Simulation summary

r2SCAN + SOC predicts that NaAgHgCl4 (Imma, no. 74) has a spin-orbit-induced spin splitting in the valence band of 0.00 meV, a coefficient α of the SOC-induced valence-band spin splitting of 0.00 eV Å, a magnitude of the conduction-band spin splitting of 0.00 meV and a SOC-induced spin-splitting parameter α (conduction band) of 0.00 eV Å. r2SCAN + SOC predicts that CsRb2I2Br (I4/mmm, no. 139) has a spin-orbit-induced spin splitting in the valence band of 0.00 meV, a coefficient α of the SOC-induced valence-band spin splitting of 0.00 eV Å, a magnitude of the conduction-band spin splitting of 0.00 meV and a SOC-induced spin-splitting parameter α (conduction band) of 0.00 eV Å. r2SCAN + SOC predicts that BaCdPH (R-3m) has a spin-orbit-induced spin splitting in the valence band of 0.00 meV, a coefficient α of the SOC-induced valence-band spin splitting of 0.00 eV Å, a magnitude of the conduction-band spin splitting of 0.00 meV and a SOC-induced spin-splitting parameter α (conduction band) of 0.00 eV Å. r2SCAN + SOC predicts that CdGeO3 ilmenite (R-3, no. 148) has a spin-orbit-induced spin splitting in the valence band of 0.00 meV, a coefficient α of the SOC-induced valence-band spin splitting of 0.00 eV Å, a magnitude of the conduction-band spin splitting of 0.00 meV and a SOC-induced spin-splitting parameter α (conduction band) of 0.00 eV Å. r2SCAN + SOC gives Li2CaPuO6 (R-3, no. 148) a spin-orbit-induced spin splitting in the valence band of 0.00 meV, a coefficient α of the SOC-induced valence-band spin splitting of 0.00 eV Å, a magnitude of the conduction-band spin splitting of 0.00 meV and a SOC-induced spin-splitting parameter α (conduction band) of 0.00 eV Å. r2SCAN + SOC predicts that BaGeO3 (P212121, no. 19) has a spin-orbit-induced spin splitting in the valence band of 4 meV and a magnitude of the conduction-band spin splitting of 0.00 meV. r2SCAN + SOC gives Cs3Ca2Br7 (I4/mmm, no. 139) a spin-orbit-induced spin splitting in the valence band of 0.00 meV, a coefficient α of the SOC-induced valence-band spin splitting of 0.00 eV Å, a magnitude of the conduction-band spin splitting of 0.00 meV and a SOC-induced spin-splitting parameter α (conduction band) of 0.00 eV Å. r2SCAN + SOC predicts that Cs4Rb3KBr8 (R-3m, no. 166) has a spin-orbit-induced spin splitting in the valence band of 0.00 meV, a coefficient α of the SOC-induced valence-band spin splitting of 0.00 eV Å, a magnitude of the conduction-band spin splitting of 0.00 meV and a SOC-induced spin-splitting parameter α (conduction band) of 0.00 eV Å. r2SCAN + SOC gives C28H32N2Si2 (P-1, no. 2) a spin-orbit-induced spin splitting in the valence band of 0.00 meV, a coefficient α of the SOC-induced valence-band spin splitting of 0.00 eV Å, a magnitude of the conduction-band spin splitting of 0.00 meV and a SOC-induced spin-splitting parameter α (conduction band) of 0.00 eV Å. r2SCAN + SOC gives C21H17ClFN3O2 (P1, no. 1) a spin-orbit-induced spin splitting in the valence band of 0.00 meV and a magnitude of the conduction-band spin splitting of 0.00 meV. r2SCAN + SOC predicts that C7H6N2S2 (P21/c, no. 14) has a spin-orbit-induced spin splitting in the valence band of 0.00 meV, a coefficient α of the SOC-induced valence-band spin splitting of 0.00 eV Å, a magnitude of the conduction-band spin splitting of 0.00 meV and a SOC-induced spin-splitting parameter α (conduction band) of 0.00 eV Å. r2SCAN + SOC predicts that Li4(BH4)(NH2)3 (I213, no. 199) has a spin-orbit-induced spin splitting in the valence band of 0.00 meV and a magnitude of the conduction-band spin splitting of 0.00 meV.